Calculated properties

GGA-PBEsol predicts that tetragonal Cs2PdI6 (cesium palladium iodide) (I4/mmm, No. 139) (+1% equibiaxial strain in (001), other strain components zero) (remark: doubtful: the gap is so narrow that the bands may be inverted) has a conduction-band effective mass of 0.15 m0.
GGA-PBE predicts that Li8SnO6 (R-3) has a conduction-band effective mass of 0.61 m0.